## monoclinic NbOCl2 in C2
PBE results
mean atomic volume: 24.4 A^3/atom

## triclinic NaLi3S2O8 in P1
HSE06 results
mean atomic volume: 12.9 A^3/atom

## trigonal MoBeO4 in P3121
r2SCAN+U results
net magnetization: 0.00 μ_B/atom

## tetragonal CoKCl3 in P4/mmm
HSE06 results
computed E_g: 3.91 eV

## orthorhombic HgAgTlTeSe in Cmc21
r2SCAN+rVV10 results
mass density: 8.15 g cm⁻³
energy above the lowest-energy combination of other phases: 22 meV atom⁻¹
crystal binding energy relative to isolated atoms: 2.52 eV per atom

## La3MnN5 in I4/mcm, double counting: following, kelvin: 600
PBEsol+DMFT at 600 K results
magnetic-ion character at the poorer band edge in DMFT, set to 0 if gapless or if a wide band determines the gap: 0.0 %

## hexagonal CuIr in P-6m2
r²SCAN results
largest atomic magnetic moment: 0.44 Bohr magnetons
magnetization: 0.23 T
magnitude of the spin polarization at the Fermi level: 17 %
lowest energy among non-FM spin configurations, referenced to FM: 4 meV per magnetic atom

## monoclinic Mn2Li6O5 in C2
r²SCAN results
mean atomic volume: 9.5 A^3/atom

## CuGa3As2Te2 in P-4m2
r2SCAN+rVV10 results
formation enthalpy: -0.36 eV per atom

## perovskite TcCaO3
PBE results
formation enthalpy: -2.12 eV per atom

## tetragonal AlNaS2 in I-42d, wavelength: 2090
crystal optics for second-harmonic generation (r2SCAN's bands, shifted to HSE06's gap) results
birefringence value (Δn) at λ = 2090 nm: 0.005

## rhombohedral Au3Cs3P2 in R-3m
HSE06 with spin-orbit coupling results
minimum direct gap minus fundamental gap from HSE06 with spin-orbit coupling: 0.18 eV
HSE06 energy gap without minus with spin-orbit interaction: 0.15 eV